Calculations on AlIn2N3 (Cm) (temperature: 300) with r2SCAN yield a c-axis κ_lat at 300 K from first-principles Boltzmann transport (r²SCAN) of 42.29 W/(m K). With r2SCAN, we obtain for orthorhombic BeSiN2 (Pna2_1) (temperature: 300) a c-axis κ_lat at 300 K from first-principles Boltzmann transport (r²SCAN) of 148.10 W/(m K). Calculations on AgCuZnSnTe4 (I-4) (temperature: 300) with r2SCAN+rVV10 yield a c-axis κ_lat at 300 K from first-principles Boltzmann transport (r²SCAN) of 3.12 W/(m K). With r2SCAN, we obtain for Mg3CdS4 (Pmn21) (temperature: 300) a c-axis κ_lat at 300 K from first-principles Boltzmann transport (r²SCAN) of 9.47 W/(m K). Calculations on AlZn2AgS4 (I-4) (temperature: 300) with r2SCAN yield a c-axis κ_lat at 300 K from first-principles Boltzmann transport (r²SCAN) of 3.30 W/(m K) and a κL(isotopically pure)/κL(natural) − 1 (r2SCAN, 300 K) of 1.36 %. Calculations on GaSiO3 (P-31m) (temperature: 300, grain: 50) with r2SCAN yield a c-axis κ_lat at 300 K from first-principles Boltzmann transport (r²SCAN) of 29.66 W/(m K). With r2SCAN, we obtain for ZnCu2GeTe2S2 (P1) (temperature: 300) a c-axis κ_lat at 300 K from first-principles Boltzmann transport (r²SCAN) of 6.14 W/(m K). With r2SCAN, we obtain for CaSnGeO5 (P-1) (temperature: 300) a c-axis κ_lat at 300 K from first-principles Boltzmann transport (r²SCAN) of 2.88 W/(m K). With r2SCAN, we obtain for CuCdAlTe3 (Cc) (temperature: 300) a c-axis κ_lat at 300 K from first-principles Boltzmann transport (r²SCAN) of 4.39 W/(m K). Calculations on Ge2Te3 (C2/c) (temperature: 300, grain: 20) with r2SCAN+rVV10 yield a c-axis κ_lat at 300 K from first-principles Boltzmann transport (r²SCAN) of 0.40 W/(m K). With r2SCAN, we obtain for MgHfO3 (R-3) (temperature: 300) a c-axis κ_lat at 300 K from first-principles Boltzmann transport (r²SCAN) of 9.49 W/(m K). With r2SCAN+rVV10, we obtain for Cu2HgSiTe2Se2 (Fmm2) (temperature: 300) a c-axis κ_lat at 300 K from first-principles Boltzmann transport (r²SCAN) of 0.67 W/(m K).